First-principles data

1. O₆Ra₃Rh (C2/m, monoclinic): r2SCAN mean Bader charge (Ra) 1.61 e, mean Bader charge (Rh) 2.01 e, mean Bader charge (O) -1.14 e
2. Ba₄InIr (C2/c, monoclinic): r2SCAN volume 39.7 Å³ per atom
3. CaCl₄CuK (P2₁/m, monoclinic): r²SCAN+rVV10 shifted to the HSE06 gap refractive index at 589 nm (along b) 1.73, refractive index at 589 nm (at 31° from c) 1.75, refractive index at 589 nm (at 12° from a) 1.78
4. Pr3NiGa10 (Pmmm): r2SCAN mean Bader basin volume (Pr) 21.9 Å³, mean Bader basin volume (Ni) 14.6 Å³, mean Bader basin volume (Ga) 19.7 Å³
5. V2Fe5SiB2 (P4/mbm): r2SCAN electrons per atom (filled shells, V 3d) 3.8, band centre from the Fermi level (filled shells, V 3d) -2.39 eV, electrons per atom (filled shells, Fe 3d) 7.0, band centre from the Fermi level (filled shells, Fe 3d) -2.21 eV, electrons per atom (filled shells, Si 3p) 2.9, band centre from the Fermi level (filled shells, Si 3p) -4.70 eV
6. Li3V2(PO4)3 (P21/c): r²SCAN+U electron density of states mass 13 m_e, effective density of conduction states at 300 K 1.2e+21 per cm³, distance to the next conduction band of its spin 0.00 eV, distance to the conduction bottom of the other spin 1.28 eV, hole mass 18 m_e, hole density of states mass 8.2 m_e
7. MnO₇TeV₂ (P-1, triclinic): r²SCAN+U elastic constant (C24) -0.9 GPa, elastic constant (C25) -7.1 GPa, elastic constant (C26) 12.4 GPa, elastic constant (C34) -0.6 GPa, elastic constant (C35) -1.1 GPa, elastic constant (C36) 4.7 GPa
8. CaI₈Li₃Tl₃ (R-3m, rhombohedral): r²SCAN+rVV10 mean Bader charge (Li) 0.91 e, mean Bader charge (Tl) 0.59 e, mean Bader charge (Ca) 1.52 e, mean Bader charge (I) -0.75 e
9. BiMnO₆Te (P2₁/c, monoclinic): HSE06 calculated least direct gap 2.97 eV, calculated band gap with spin-orbit coupling 2.86 eV
10. La7Pt16 (I-42m): r2SCAN electrons per atom (filled shells, La 5d) 2.1, band centre from the Fermi level (filled shells, La 5d) -3.37 eV, electrons per atom (filled shells, La 4f) 0.2, band centre from the Fermi level (filled shells, La 4f) -2.68 eV, electrons per atom (filled shells, Pt 5d) 8.9, band centre from the Fermi level (filled shells, Pt 5d) -3.47 eV
11. Ti2NbCo3 (Imma): r2SCAN electrons per atom (filled shells, Ti 3d) 2.9, band centre from the Fermi level (filled shells, Ti 3d) -2.25 eV, electrons per atom (filled shells, Nb 4d) 4.5, band centre from the Fermi level (filled shells, Nb 4d) -2.50 eV, electrons per atom (filled shells, Co 3d) 7.7, band centre from the Fermi level (filled shells, Co 3d) -2.62 eV
12. NiP₂SrW (I-4m2, tetragonal): r2SCAN mean Bader basin volume (Sr) 18.9 Å³, mean Bader basin volume (W) 16.4 Å³, mean Bader basin volume (Ni) 12.7 Å³, mean Bader basin volume (P) 22.5 Å³